formula	space group	theory	result
Cs2MgCdP2	P-4m2	r2SCAN+rVV10	ab-plane hole mass 0.48 mₑ; hole eff. mass (c direction) 7.0 mₑ
C10H14Br2ClN	P-1	r2SCAN+rVV10	hole effective mass along the a axis 1.5 mₑ; hole mass 7° off the (010) normal 20 mₑ; hole effective mass at 9 degrees from the crystallographic c direction 48 mₑ
monoclinic KH3PO3F	P21/c, no. 14	r2SCAN	hole effective mass at 9 degrees from the crystallographic c direction 14 mₑ; b-axis hole mass mh,b 20 mₑ; hole effective mass at 9 degrees from the direction perpendicular to the bc plane 24 mₑ
Na2PHS4	Pmn21	r2SCAN+rVV10	b-axis hole mass mh,b 0.65 mₑ; hole effective mass along the a axis 4.1 mₑ; hole eff. mass (c direction) 26 mₑ
AgPdF4	C2/c	r2SCAN	hole effective mass at 8 degrees from the direction perpendicular to the bc plane 4.2 mₑ; hole effective mass at 8 degrees from the crystallographic c direction 13 mₑ; b-axis hole mass mh,b 26 mₑ
orthorhombic KNaCuCl3	Cmcm, no. 63	r2SCAN	hole effective mass along the a axis 3.5 mₑ; hole eff. mass (c direction) 29 mₑ
tetragonal CePaN2Te	I4mm, no. 107	r2SCAN	ab-plane hole mass 45 mₑ; hole eff. mass (c direction) 22 mₑ
monoclinic Sr2NpZrO6	C2/m, no. 12	r2SCAN	b-axis hole mass mh,b 11 mₑ; hole effective mass at 19° from the c* axis 14 mₑ